Computed values

reaction AlH2(dmap)* → AlH2* + dmap* on Al/Cu-terminated θ-CuAl2(101), dmap: 1-dimethylamino-2-propoxide by optB88-vdW//rev-vdW-DF2 (remark: the same calculation in rev-vdW-DF2 missed its lab check; a bond is so stretched that an adsorbate may be little more than its pieces; the barrier may be far too high, as the path may not begin at the reactant's lowest pose; DFT didn't follow the whole path) → E_TS − E_IS, with the adsorbed reactant as initial state 0.90 eV
dissociation of adsorbed Si2Cl6 into 2 SiCl3* on Co/Si-terminated CoSi(100) precovered with 2.6 CH2CHCH2 nm⁻², slab cell with a surface area of 1.17 nm² by rev-vdW-DF2 (remark: this method missed its lab check on clean surfaces' barriers; it may split as it lands) → E_TS − E_IS, with the adsorbed reactant as initial state 1.44 eV
reaction Hf(CH3O)(MeCp)2(CH2)* → Hf(CH3O)(MeCp)2* + CH2* on Hf/N-terminated HfN(100) by optB88-vdW//rev-vdW-DF2 (remark: the same calculation in rev-vdW-DF2 missed its lab check; only an estimate, as no saddle converged) → E_TS − E_IS, with the adsorbed reactant as initial state 1.35 eV
reaction MoO2(acac)2* → MoO2(CH3C(O)CHC(CH2)O)(acac)* + H* on Mo(321) precovered with 1.2 acac per nm², 1.67 nm² cell, acac: acetylacetonate by RPBE//rev-vdW-DF2 → E_TS − E_IS, with the adsorbed reactant as initial state 0.20 eV, transition-state energy referenced to the vapour-phase reactant -2.03 eV
reaction Ni(iPr-amd)2* → Ni(iPr-amd)* + iPr-amd* on Al/Ni-terminated NiAl(110) precovered with 8.5 H per nm², 1.64 nm² cell, iPr-amd: N,N'-diisopropylacetamidinate by rev-vdW-DF2 (remark: this method missed its lab check on clean surfaces' barriers; the barrier may be far too high, as the path may not begin at the reactant's lowest pose; the surface itself rearranges; DFT didn't follow the whole path) → E_TS − E_IS, with the adsorbed reactant as initial state 0.52 eV
the reaction SiHCl3* → SiCl3* + H* on Si-terminated IrSi(011) (axes b < a < c) precovered with 2.5 CH2CHCH2 per nm², 1.57 nm² cell by r²SCAN+rVV10//rev-vdW-DF2 (remark: the same calculation in rev-vdW-DF2 missed its lab check on clean surfaces' barriers; the saddle has no imaginary mode on a rigid slab) → E_TS − E_IS, with the adsorbed reactant as initial state 0.94 eV, transition-state energy referenced to the vapour-phase reactant 0.52 eV, coverage-induced shift of the transition-state energy from its clean-surface value, both relative to the gas phase 1.05 eV
the reaction cyclo[C(CH3)CH2CH2CH2CH]* → cyclo[C(CH3)CH2CH2CHCH]* + H* on Al-terminated D023-ZrAl3(110) by r²SCAN+rVV10//rev-vdW-DF2 (remark: the same calculation in rev-vdW-DF2 missed its lab check) → E_TS − E_IS, with the adsorbed reactant as initial state 1.03 eV, transition-state energy referenced to the vapour-phase reactant 0.18 eV
decomposition of adsorbed Mo(NH2)(HI)I3 to adsorbed Mo(NH2)I3 and HI over the Mo/N-terminated (001) surface of β-Mo2N by rev-vdW-DF2 (remark: this method missed its lab check; the program warned about an electronic state; only an estimate, as no saddle converged) → E_TS − E_IS, with the adsorbed reactant as initial state 0.21 eV
the reaction Ti(N(CH3)2)4* → Ti(CH3NCH2)(N(CH3)2)3* + H* on Si/Ti-terminated Ti5Si3(0001) by RPBE//rev-vdW-DF2 (remark: the program warned about an electronic state) → E_TS − E_IS, with the adsorbed reactant as initial state 0.99 eV, transition-state energy referenced to the vapour-phase reactant 0.47 eV
HCOO* → HCO* + O* on Ir(100) by rev-vdW-DF2 (remark: this method missed its lab check) → E_TS − E_IS, with the adsorbed reactant as initial state 0.71 eV
reaction Rh(acac)(cod)* → Rh(acac)* + cod* on Rh(111) precovered with 5.7 NH per nm², 1.57 nm² cell, acac: acetylacetonate, cod: 1,5-cyclooctadiene by optB88-vdW//rev-vdW-DF2 (remark: the same calculation in rev-vdW-DF2 missed its lab check on clean surfaces' barriers; only an estimate, as no saddle converged) → E_TS − E_IS, with the adsorbed reactant as initial state 1.91 eV
cyclo[C(CHO)CHCHCHCH]* → cyclo[C(CO)CHCHCHCH]* + H* on Pt(111) by RPBE//rev-vdW-DF2 → E_TS − E_IS, with the adsorbed reactant as initial state 0.38 eV
reaction C2H5* → CH3* + CH2* on Mo/Si-terminated tetragonal MoSi2(110) by RPBE//rev-vdW-DF2 → E_TS − E_IS, with the adsorbed reactant as initial state 1.58 eV
reaction (Cp)* → CHCHCHCHCH* on Si-terminated Mo5Si3(110) by rev-vdW-DF2 (remark: this method missed its lab check) → E_TS − E_IS, with the adsorbed reactant as initial state 0.64 eV
CH3CH2OH* → CH2CH2OH* + H* on Ru(0001) precovered with 2.9 CH2CHCH2/nm², slab cell with a surface area of 1.02 nm² by optB88-vdW//rev-vdW-DF2 (remark: the same calculation in rev-vdW-DF2 missed its lab check on clean surfaces' barriers) → E_TS − E_IS, with the adsorbed reactant as initial state 0.95 eV, transition-state energy relative to the separately adsorbed products 0.97 eV
CH3N(C)CH2CN(CH)CH3* → CH3N(C)CH2CNCH3* + CH* on Co(0001) by optB88-vdW//rev-vdW-DF2 (remark: the same calculation in rev-vdW-DF2 missed its lab check) → E_TS − E_IS, with the adsorbed reactant as initial state 0.52 eV
cleavage of CH3 from Si(CH3)2(OC(CF3)(CHC(CF3)(O))) to form Si(CH3)(OC(CF3)(CHC(CF3)(O))) on Cu(111) (reactant and both products adsorbed) by rev-vdW-DF2 (remark: this method missed its lab check) → E_TS − E_IS, with the adsorbed reactant as initial state 1.05 eV
AlHI* → AlI* + H* on the Al-terminated Ni2Al3(10-11) surface by rev-vdW-DF2 (remark: this method missed its lab check) → E_TS − E_IS, with the adsorbed reactant as initial state 0.32 eV
reaction Ti(N(CH3)2)2Cl2* → Ti(N(CH3)2)Cl2* + N(CH3)2* on Al-terminated Al3Ti(110) precovered with 5.0 C2H5 per nm², slab cell with a surface area of 1.4 nm² by optB88-vdW//rev-vdW-DF2 (remark: the same calculation in rev-vdW-DF2 missed its lab check on clean surfaces' barriers; the barrier may be too high, as the path starts above the reactants' lowest state; the saddle has no imaginary mode on a rigid slab; the program warned about an electronic state; the layer rearranges into a higher form than its reference, and a lower one may exist) → E_TS − E_IS, with the adsorbed reactant as initial state 2.44 eV, transition-state energy referenced to the vapour-phase reactant 1.70 eV
dissociation of adsorbed SiBr2N(CH3)2 to adsorbed N(CH3)2 and SiBr2 on Si-terminated HfSi(210) (lattice constants b < c < a) by optB88-vdW//rev-vdW-DF2 (remark: the same calculation in rev-vdW-DF2 missed its lab check; a bond is so stretched that an adsorbate may be little more than its pieces; the barrier may be far too high, as the path may not begin at the reactant's lowest pose) → E_TS − E_IS, with the adsorbed reactant as initial state 1.27 eV
Ti(CH2)(CH3)* → Ti(CH3)* + CH2* on the Si/Ti-terminated C54-TiSi2(131) surface, indexed with a < b < c by r²SCAN+rVV10//rev-vdW-DF2 (remark: the same calculation in rev-vdW-DF2 missed its lab check; the saddle has no imaginary mode on a rigid slab) → E_TS − E_IS, with the adsorbed reactant as initial state 0.70 eV
reaction Ru(C6H6)(chd)* → Ru(chd)* + C6H6* on Al-terminated RuAl(100) precovered with 22.3 Ru per nm², 1.61 nm² cell, chd: 1,3-cyclohexadiene by rev-vdW-DF2 (remark: this method missed its lab check on clean surfaces' barriers; the surface itself rearranges; an adsorbate's ring lies on the surface, and has nearly left its metal; it may split as it lands; the saddle has no imaginary mode on a rigid slab; the program warned about an electronic state; the search may have missed a lower arrangement of the layer; an earlier saddle may be higher) → E_TS − E_IS, with the adsorbed reactant as initial state 0.18 eV
the reaction Ni(CH2CHCH2)(Cp)* → Ni(CH2CHCH2)* + (Cp)* on Si-terminated NiSi2(111) precovered with 5.2 I per nm², 1.15 nm² cell by RPBE//rev-vdW-DF2 (remark: DFT didn't follow the whole path; the reactant is unbound in this method, so this means little) → E_TS − E_IS, with the adsorbed reactant as initial state 1.67 eV
surface reaction AlI3* → AlI2* + I* over Al3Sc(111) (Al/Sc termination) at a Me-amd coverage of 2.5 per nm², 2.03 nm² cell, Me-amd: N,N'-dimethylacetamidinate by RPBE//rev-vdW-DF2 (remark: an adsorbed state may be short-lived; it may split as it lands) → E_TS − E_IS, with the adsorbed reactant as initial state 0.19 eV